Calculated properties

NaLaHfSnO6 (space group I-4)
functional: DFT (PBEsol)
mean electron effective mass: 0.60 m_e

ZrMo2 (space group I41/amd), under -0.8% of biaxial strain in the (001) plane
functional: DFT (PBEsol)
density of states within about 0.4 eV of the Fermi level: 0.628 states/eV per atom